Simulation summary

monoclinic IGZO (InGaZnO4) in P2/m, N interstitial defect, Ga and Zn ordered in rows, charge 0, spin 1/2, about Cs symmetry, nucleus: Zn with 4 O at 1.96 to 1.99 Å, 3.22 Å from the atom with the most spin, mean of 2 alike
functional: PBEsol on HSE06 geometries
quadrupole coupling constant of ⁶⁷Zn: 9.70 MHz
N↑ − N↓ in the atom's Voronoi cell: 0.002 electrons

zincite (zinc(II) oxide), substitutional Ag impurity at the Zn site adjacent to a substitutional Ga impurity at the Zn site, charge +1, spin 1/2, about C1 symmetry, nucleus: Zn with 4 O at 1.96 to 1.99 Å, 3.08 Å from the atom with the most spin
functional: hybrid DFT (HSE06)
quadrupole coupling constant of ⁶⁷Zn: 7.06 MHz
η_EFG: 0.89
N↑ − N↓ in the atom's Voronoi cell: 0.004 electrons
local s-channel spin population (PAW-sphere projection): -0.001 electrons
p-orbital spin population in the atom's PAW sphere: -0.001 electrons
atomic d spin population ρ_d (PAW sphere): 0.005 electrons